Computed values

- cubic Laves phase TmIr₂(311) surface, Tm-terminated, with 3 Ir beneath and, on the other side, Ir-terminated, with Tm beneath: r2SCAN mean surface energy 2.21 J/m², mean tensile surface stress averaged over directions 2.7 N/m